Computed values

At the r²SCAN on r²SCAN+rVV10 geometries level, a surface Cu atom (bonded to 9 Cu, and to N of the adsorbate; 0.1 Å above the adsorbate-free surface's top heavy atom; one of 3 alike) beside reacted FNO (split into F (on Cu) and NO (on Cu)) on clean (111) surface of copper (adsorbate coverage of 1.14 per nm²) (remark: other products may be lower) shows a Q_Bader of Cu (ground state) of 0.16 e, a QTAIM charge of Cu in the presence of the core hole, including the hole's charge of 0.62 e and a range of initial-state Cu 2p3/2 core-level shifts among like atoms (max − min) of 0.06 eV.